Calculated properties

* clean tungsten (110) versus OH-terminated amorphous SiO2 (4.1 OH/nm²), initial uptake of tris(dimethylamino)silane with no inhibitor, precursor pressure of 10 Pa: transition-state theory on rev-vdW-DF2//r2SCAN+rVV10 (no better than guessing on published processes) (remark: this method missed its lab check on sticking probabilities; first steps on ideal surfaces, not a film's selectivity; one patch of a glass that a learned potential made; the slab has a lower form; this approach missed its lab check on selectivity; uptake on W(110) may be too high) log10 of the W(110)/SiO2 uptake rate ratio at 150 °C 2.9, log10 of the W(110)/SiO2 uptake rate ratio at 250 °C 3.8, log10 of the W(110)/SiO2 uptake rate ratio at 350 °C 4.4